Simulation summary

We ran PBE on ordered Hf<sub>0.5</sub>Ti<sub>0.5</sub>B<sub>2</sub> (Immm, No. 71) and found that its mean interatomic distance between hafnium and its 12 nearest neighbouring atoms is 2.460 Å.
When ordered Hf<sub>0.5</sub>Zr<sub>0.5</sub> (C2/m, No. 12) is calculated with PBE, the mean interatomic distance between hafnium and its 12 nearest neighbouring atoms is 3.188 Å and the mean interatomic distance between zirconium and its 12 nearest neighbouring atoms is 3.191 Å.